Computed values

monoclinic HfO2, Nb–O defect pair (Nb_Hf–O_i), defect charge -2, electron spin 1/2, point symmetry ~C1
functional: PBEsol on HSE06 geometries
net spin on all the Hf atoms: 0.06 electrons
net spin on all the Nb atoms: 0.70 electrons
net spin on all the O atoms: 0.23 electrons

HfSiO4 (space group I41/amd), Si–vacancy defect pair (Si_Hf–V_O), defect charge -1, electron spin 1/2, point symmetry ~C1
functional: PBEsol on HSE06 geometries
net spin on all the Hf atoms: 0.03 electrons
net spin on all the O atoms: 0.34 electrons
net spin on all the Si atoms: 0.63 electrons